First-principles data

## Cu2Sn2AsP2Sb [#5]
HSE06 results
remark: doubtful: it includes the strain energy of another functional's geometry
mixing energy relative to Cu2Sn2P3Sb and Cu2Sn2As3Sb in the C2 structure: -3.379 meV per atom

## Sr2SnS3 [#15], (1 0 0)-oriented surface, thickness t = 12.6 Å
HISS results
remark: doubtful: it includes the strain energy of another functional's geometry
γ_surf: 0.86 J/m²

## Mg6GaSn [#123], tin-site germanium (Ge_Sn), sublattice concentration 1/8
PBEsol results
substitution energy E_sub: 0.26 eV

## Ru5Pt [P-6m2], (11-20) surface, 6.8 Å film
HSE06 results
remark: doubtful: it includes the strain energy of another functional's geometry
γ_surf: 3.38 J/m²

## CrBr2 [P42/mnm]
r2SCAN+rVV10 results
theoretical energy band gap: 0.67 eV

## Y2NiZn [#225], nickel-site copper (Cu_Ni), doped with 25% copper
PBEsol results
electronic density of states near the Fermi level (within about 0.4 eV): 0.770 states/eV per atom

## PbGeO4 [#30]
PBEsol results
maximum zone-centre vibrational frequency of the computational cell: 689.1 cm⁻¹
mixing energy relative to PbO2 and GeO2 in the Pbcn structure: 70.45 meV per atom
VRH shear modulus G: 39.80 GPa
Young's modulus (Voigt–Reuss–Hill average): 110.5 GPa
ν_H: 0.389
v_L (polycrystal): 5.117 km/s

## Sr3Ti2O6 [#139], oxygen-site nitrogen (N_O) (next to 1 Ti), doped with 16.7% nitrogen
r2SCAN results
electronic density of states near the Fermi level (within about 0.4 eV): 0.269 states/eV per atom